Simulation summary

r2SCAN gives S diffusion along the coincidence interface of Ir(111) with bcc Ta(110) (6:5 lattice match, 19.5° rotation, strains of 0.8% and -1.3% in Ta) (remark: this method missed its lab check; an idealized interface; metastable, as the host can rebuild around the defect; the defect probably lies lower away from the interface) an E_m(S_i) along [-101], interstitial or interstitialcy of 0.54 eV and an E_m(S_i) along [1-21], interstitial or interstitialcy of 0.54 eV.